Compound & Case & Theory & Remark & Density of atomic contacts across the interface between film-side Hf and electrode-side Ir [per nm²] & Shortest contact distance between film Hf and electrode Ir atoms [Å] & Average Hf(film)–Ir(electrode) contact distance [Å] \\
\hline
a shorted capacitor of polar (Pca21) Hf0.5Zr0.5O2 (111) between Ir(111) electrodes & 6 cation planes thick, ordered alloy, fcc Ir strained to fit the film, abrupt single-domain model, polarization counted from cubic fluorite, with 1/2 O removed and 1/2 N added for each outermost cation at its top interface, polarized away from the top interface, at the interface that the polarization points toward & r2SCAN+rVV10 & not checked against measurements & 13.3 & 2.94 & 3.27 \\